## rhombohedral lithium cyanate in R3m
r2SCAN results
energy of formation: -1.07 eV/atom

## monoclinic scandium sesquichloride in C2/m
r2SCAN+rVV10 results
density: 2.93 g/cm³
energy above competing phases: -8 meV/atom
cohesive energy: 4.55 eV/atom